DFT results

clean W(110), reaction [C8H20NSi]* + HfCp(NMe2)3 → NMe2* + [C8H20NSi]Hf(C5H5)(NMe2)2* (HfCp(NMe2)3 = (cyclopentadienyl)tris(dimethylamido)hafnium) at a full inhibitor layer of butyl(dimethylamino)dimethylsilane (bound by SiMe2(nBu)(NMe2) → SiC8H20N* + ½ H2; 2.0 per nm²), less one molecule per cell,, 1.48 nm² surface unit cell, gas-phase pressure of 10 Pa | transition-state theory on rev-vdW-DF2//r²SCAN+rVV10 (remark: not checked against measurements; with estimated vibrations) | log10 of the rate constant of the reaction from the adsorbed state in s⁻¹ (250 °C) -13.2
clean Ru(0001), reaction Hf(OtBu)4 → Hf(OtBu)3* + OtBu* (Hf(OtBu)4 = tetrakis(tert-butoxo)hafnium) at a full inhibitor layer of (dimethylamino)trimethylsilane (bound by SiMe3(NMe2) → SiC5H14N* + ½ H2; 1.9 per nm²), 1.57 nm² surface unit cell, gas-phase pressure of 10 Pa | transition-state theory on rev-vdW-DF2//r²SCAN+rVV10 (remark: not checked against measurements; from a constrained structure, not a true saddle; the inhibitors move aside, over an unknown barrier; with estimated vibrations) | log10 of the rate constant of the reaction from the adsorbed state in s⁻¹ (250 °C) -14.4
clean Mo(110), reaction [C5H7O2]* + MoO2Cl2 → Cl* + [C5H7O2]MoO2Cl* at a full inhibitor layer of acetylacetone (enol) (bound by Hacac → C5H7O2* + ½ H2; 3.3 per nm²), 1.54 nm² surface unit cell, gas-phase pressure of 10 Pa | transition-state theory on optB88-vdW//r²SCAN+rVV10 (remark: not checked against measurements; an unconfirmed saddle; the adsorbed precursor is ionized, so this holds only at about one per cell; with estimated vibrations) | log10 of the rate constant of the reaction from the adsorbed state in s⁻¹ (400 °C) -0.1
a-Si₃N₄ surface bearing 4.3 NH₂ groups and 4.3 NH groups per nm², reaction [C6H5S]* + Ru(tmm)(CO)3 → [C6H5S]Ru(tmm)(CO)2* + CO (Ru(tmm)(CO)3 = tricarbonyl(trimethylenemethane)ruthenium) at a full inhibitor layer of benzenethiol (bound by PhSH + NH2* → C6H5S* + NH3; 3.4 per nm²), 1.16 nm² surface unit cell, gas-phase pressure of 10 Pa | transition-state theory on ωB97M-V//r²SCAN+rVV10 (remark: not checked against measurements; a higher saddle may lie on the way; an unconfirmed saddle; its edge-sharing tetrahedra may be unusually reactive; one patch of a glass that a learned potential made; the slab has a lower form; with estimated vibrations) | log10 of the rate constant of the reaction from the adsorbed state in s⁻¹ (250 °C) -15.5
amorphous SiO2 with 4.1 F per nm², reaction F* + SiMe3(NMe2) → NMe2* + SiMe3F (SiMe3(NMe2) = (dimethylamino)trimethylsilane), 1.45 nm² cell, gas at 10 Pa | transition-state theory on HSE06-D3(BJ)//r²SCAN+rVV10 (remark: r2SCAN+rVV10 missed its lab check on sticking probabilities; one patch of a glass that a learned potential made; the slab has a lower form; with estimated vibrations) | log10 of the rate constant of the reaction from the adsorbed state in s⁻¹ (250 °C) -1.7
amorphous Ta2O5 with 4.7 OH per nm², reaction O-H* + MoOCl4 → O-MoCl4(OH)*, 1.27 nm² cell, gas at 10 Pa | transition-state theory on ωB97M-V//r²SCAN+rVV10 (remark: r2SCAN+rVV10 missed its lab check on sticking probabilities; includes a surface proton's move; one patch of a glass that a learned potential made; the slab has a lower form; with estimated vibrations) | log10 of the rate constant of the reaction from the adsorbed state in s⁻¹ (250 °C) 3.1
amorphous Al2O3 with 7.2 OH per nm², reaction AlMe3 → AlMe2* + Me* (AlMe3 = trimethylaluminium) at a full inhibitor layer of aniline (bound by aniline + OH* → C6H6N* + H2O; 4.5 per nm²), less one molecule per cell,, 1.11 nm² cell, gas at 10 Pa | transition-state theory on HSE06-D3(BJ)//r²SCAN+rVV10 (remark: not checked against measurements; one patch of a glass that a learned potential made; the slab has a lower form; with estimated vibrations) | log10 of the rate constant of the reaction from the adsorbed state in s⁻¹ (250 °C) 4.3
OH-terminated amorphous HfO₂ (6.7 OH nm⁻²), reaction O-H* + HfCp2Me2 → O-Hf(C5H5)Me2* + CpH (HfCp2Me2 = bis(cyclopentadienyl)dimethylhafnium) at a full inhibitor layer of acetic acid (bound by AcOH + OH* → C2H3O2* + H2O; 6.7 per nm²), less one molecule per cell,, 1.19 nm² surface unit cell, gas-phase pressure of 10 Pa | transition-state theory on ωB97M-V//r²SCAN+rVV10 (remark: not checked against measurements; a surface atom is drawn up, over an unknown barrier; from a constrained structure, not a true saddle; one patch of a glass that a learned potential made; with estimated vibrations) | log10 of the rate constant of the reaction from the adsorbed state in s⁻¹ (250 °C) -13.1
clean Co(0001), reaction [C5H14NSi]* + Hf(NMe2)4 → NMe2* + [C5H14NSi]Hf(NMe2)3* (Hf(NMe2)4 = tetrakis(dimethylamido)hafnium) at a full inhibitor layer of (dimethylamino)trimethylsilane (bound by SiMe3(NMe2) → SiC5H14N* + ½ H2; 2.0 per nm²), less one molecule per cell,, 1.47 nm² surface unit cell, gas-phase pressure of 10 Pa | transition-state theory on optB88-vdW//r²SCAN+rVV10 (remark: not checked against measurements; a structure isn't fully relaxed; from a constrained structure, not a true saddle; with estimated vibrations) | log10 of the rate constant of the reaction from the adsorbed state in s⁻¹ (250 °C) -9.8
hydroxylated monoclinic ZrO₂(1̄11) facet bearing 4.5 bridging OH groups per square nanometer, reaction MoCl5 → MoCl4* + Cl* at a full inhibitor layer of aniline (bound by aniline + OH* → C6H6N* + H2O; 2.3 per nm²), 1.33 nm² surface unit cell, gas-phase pressure of 10 Pa | transition-state theory on optB88-vdW//r²SCAN+rVV10 (remark: not checked against measurements; an unconfirmed saddle; other bonds change too; with estimated vibrations) | log10 of the rate constant of the reaction from the adsorbed state in s⁻¹ (400 °C) 12.2